Calculated properties

| Compound | Space group | Case | Method | Bader charge on Re for defect charge state q = +2 [e] | Bader charge on Re for defect charge state q = +1 [e] | Bader charge on Re for defect charge state q = 0 [e] |
|---|---|---|---|---|---|---|
| AlAs$_8$Ga$_7$ | F-43m, #216 | Re dopant on a Ga site (Re$_\text{Ga}$), atomically ordered alloy, substitution at the 4a Wyckoff site, 4 neighbouring As atoms, average site–As distance 2.46 Å | r2SCAN meta-GGA | 0.54 | 0.48 | 0.41 |